DD-RSH-CAM run on rhombohedral Ag3As2K3 (R-3m), point defect Sr_{Ag} (remark: further charges may be stable) finished: (+/0) defect level above the top of the valence band = 1.66 eV, donor ionization energy (+/0) = 0.39 eV
r²SCAN with HSE06 band edges run on monoclinic divanadium pentoxide (V2O5) (Cc), point defect Mn_{V}, site 4a at 0 0.13 0 finished: (2+/+) defect level above the top of the valence band = 1.59 eV, (2+/+) defect level below the bottom of the conduction band = 1.39 eV, (+/0) defect level above the top of the valence band = 1.75 eV, donor ionization energy (+/0) = 1.23 eV, acceptor ionization energy (0/−) = 2.41 eV, (0/−) defect level below the bottom of the conduction band = 0.56 eV
HSE06 run on InGa3N4 (P-43m), Ga vacancy (remark: further charges may be stable) finished: (+/2−) defect level above the top of the valence band = 1.59 eV, (+/2−) defect level below the bottom of the conduction band = 0.55 eV
DD-RSH-CAM run on tetragonal AlAs3In2 (I-4m2), point defect H_{i} finished: (+/−) defect level above the top of the valence band = 0.91 eV, (+/−) defect level below the bottom of the conduction band = 0.34 eV
HSE06 run on cubic ordered In0.75Al0.25P (P-43m), point defect In_{i} finished: (3+/2+) defect level above the top of the valence band = 1.03 eV, (3+/2+) defect level below the bottom of the conduction band = 0.98 eV, (2+/+) defect level above the top of the valence band = 1.40 eV, (2+/+) defect level below the bottom of the conduction band = 0.60 eV
HSE06 run on stannite copper cadmium germanium selenide (I-42m), point defect Ge_{Cu} (remark: further charges may be stable) finished: (2+/+) defect level above the top of the valence band = 0.04 eV, (2+/+) defect level below the bottom of the conduction band = 0.80 eV, (+/0) defect level above the top of the valence band = 0.85 eV, donor ionization energy (+/0) = 0.00 eV
HSE06 run on InGaAs2 (I-42d), In vacancy finished: (3+/+) defect level above the top of the valence band = 0.17 eV, (3+/+) defect level below the bottom of the conduction band = 0.70 eV, (+/3−) defect level above the top of the valence band = 0.64 eV, (+/3−) defect level below the bottom of the conduction band = 0.22 eV
r²SCAN with HSE06 band edges run on Ruddlesden–Popper Nd2O5S2Ti2, point defect N_{S} (remark: further charges may be stable; 4f levels left out) finished: acceptor ionization energy (0/−) = 0.16 eV
DD-RSH-CAM run on diamond cubic elemental silicon (Fd-3m), point defect Al_{i} (remark: further charges may be stable) finished: (+/0) defect level above the top of the valence band = 1.06 eV, donor ionization energy (+/0) = 0.03 eV; vs observed: Si (Fd-3m): defect level above the valence band = 0.17 eV (for Al, donor, interstitial, after irradiation)
r²SCAN+rVV10 with HSE06 band edges run on TeO2 (C2/c), Nb on Te's site (remark: further charges may be stable) finished: (+/−) defect level above the top of the valence band = 1.85 eV, (+/−) defect level below the bottom of the conduction band = 1.92 eV
HSE06 run on tetragonal BaFGaO4Sr2 (I4/mcm), point defect V_{Ga} (remark: further charges may be stable) finished: (−/3−) defect level above the top of the valence band = 2.31 eV, (−/3−) defect level below the bottom of the conduction band = 3.42 eV
r²SCAN with HSE06 band edges run on DyNbO4 (I41/a), Ti on Nb's site (remark: further charges may be stable; 4f levels left out) finished: (+/−) defect level above the top of the valence band = 1.04 eV, (+/−) defect level below the bottom of the conduction band = 4.41 eV
DD-RSH-CAM run on ternary skutterudite Ge3Ir2S3, point defect V_{Ge}, site 18f at 0.02 0.18 0.34 finished: acceptor ionization energy (0/−) = 0.17 eV, (0/−) defect level below the bottom of the conduction band = 1.26 eV, (−/2−) defect level above the top of the valence band = 0.50 eV, (−/2−) defect level below the bottom of the conduction band = 0.93 eV, (2−/3−) defect level above the top of the valence band = 1.29 eV, (2−/3−) defect level below the bottom of the conduction band = 0.14 eV
HSE06 run on rock-salt PbTe (Fm-3m), Te vacancy (remark: further charges may be stable) finished: (2+/0) defect level above the top of the valence band = 0.77 eV, (2+/0) defect level below the bottom of the conduction band = 0.38 eV
HSE06 run on hexagonal Ca2CuP3Zn2 (P63/mmc), point defect Cr_{Zn} (remark: further charges may be stable) finished: acceptor ionization energy (0/−) = 0.01 eV, (0/−) defect level below the bottom of the conduction band = 0.87 eV
HSE06 run on tetragonal CdSb2Si (I-42d), point defect P_{Si} finished: (+/0) defect level above the top of the valence band = 0.75 eV, donor ionization energy (+/0) = 0.19 eV, acceptor ionization energy (0/−) = 0.80 eV, (0/−) defect level below the bottom of the conduction band = 0.14 eV
DD-RSH-CAM run on Hf2TiS6 (C2/m), interstitial H (remark: further charges may be stable) finished: (+/0) defect level above the top of the valence band = 1.16 eV, donor ionization energy (+/0) = 0.35 eV
DD-RSH-CAM run on α-stannous sulfide, point defect In_{Sn} finished: (+/0) defect level above the top of the valence band = 0.16 eV, donor ionization energy (+/0) = 0.92 eV, acceptor ionization energy (0/−) = 0.29 eV, (0/−) defect level below the bottom of the conduction band = 0.79 eV
HSE06 run on rhombohedral LaAlO3 (R-3c), F on O's site next to a vacancy of O finished: (3+/2+) defect level above the top of the valence band = 3.44 eV, (3+/2+) defect level below the bottom of the conduction band = 2.02 eV, (2+/+) defect level above the top of the valence band = 3.76 eV, (2+/+) defect level below the bottom of the conduction band = 1.70 eV
HSE06 run on FeOCl-type titanium nitride bromide, point defect Al_{Ti} finished: (3+/−) defect level above the top of the valence band = 0.52 eV, (3+/−) defect level below the bottom of the conduction band = 1.08 eV
r²SCAN+rVV10 with HSE06 band edges run on tetragonal Ba4Sb4Ti (P42/nmc), point defect Te_{Sb} (remark: further charges may be stable) finished: acceptor ionization energy (0/−) = 1.03 eV, (0/−) defect level below the bottom of the conduction band = 0.05 eV
DD-RSH-CAM run on diamond-cubic Ge (Fd-3m), Y on Ge's site finished: acceptor ionization energy (0/−) = 0.01 eV, (0/−) defect level below the bottom of the conduction band = 0.68 eV
HSE06 run on Ga3Al2P3S3 (Pmm2), Al vacancy (remark: further charges may be stable) finished: (2−/3−) defect level above the top of the valence band = 2.03 eV, (2−/3−) defect level below the bottom of the conduction band = 0.64 eV
HSE06 run on orthorhombic calcium magnesium silicide (CaMgSi) (Pnma), point defect Co_{Mg} finished: acceptor ionization energy (0/−) = 0.01 eV, (0/−) defect level below the bottom of the conduction band = 0.29 eV